compound; case; theory; remark; work function of the unfunctionalized surface [eV]
bare Al(111) substrate; ordered monolayer of the phosphonic acid C11H25O3P (R-PO(OH)2 → RPO3H* + ½ H2, R = undecyl), areal density 3.63 nm⁻², 1-molecule supercell; r²SCAN+rVV10 on rev-vdW-DF2 geometries; not checked against measurements; 4.17